Calculated properties

TiSSe (P3m1), two-dimensional crystal, 1 ML by PBE+D3(BJ) (remark: doubtful) => work function 5.39 eV
GeSi9 (R3m), As substituting for Si (site 5 of 9), 1 in 36 by r2SCAN+rVV10 (remark: doubtful: it includes the strain energy of another functional's geometry) => substitution energy 0.42 eV
MnBi intermetallic (P6₃/mmc) by MS2 => computed band gap 0.00 eV [measured: band gap 0 eV (low-temperature phase, NiAs type, metallic, no gap)]
Fe₃Ni₂ intermetallic (C2/m), neutral O interstitial, 30-atom host supercell by PBE => largest shift of a host atom 0.159 Å
YSc₄AlGaN₇ (Cm) by PBEsol => density 4.948 g/cm³, mean distance to the nearest neighbour 2.128 Å, lattice constant a 10.51 Å, lattice constant b 3.176 Å, lattice constant c 9.360 Å, β of the conventional cell 95.12 °
α-Hg₃S₂Cl₂, S-site Se, 1/8 substitution by r2SCAN => substitution energy -0.07 eV
Mo(110), d_slab = 4.4 Å by PBE => density of states within about 0.2 eV of the Fermi level 0.976 states/eV per atom
In6PtGe2O9 (Fm-3m), neutral Ge-on-In antisite, 36-atom cell, from the pure elements by PBE => defect formation energy 1.31 eV
Ga4Al2P5N (C2), neutral Al interstitial, 36-atom cell, from the pure elements by PET-OMAD-S (machine-learned potential) => defect formation energy 1.89 eV
orthorhombic Sb₂Se₃ (Pnma), two-dimensional crystal, 1 ML by PET-OMat-S+D3(BJ) (machine-learned potential) => cleavage energy 0.53 J/m²
Sn₂S₃Se (Cm), two-dimensional crystal, 3 layers thick by r2SCAN+D3(BJ) (remark: doubtful) => mean electron mass 0.38 electron masses
ThAgPO (P4/nmm), neutral F interstitial, vs. pure elements, 32 atoms/cell by r2SCAN => defect formation energy -1.49 eV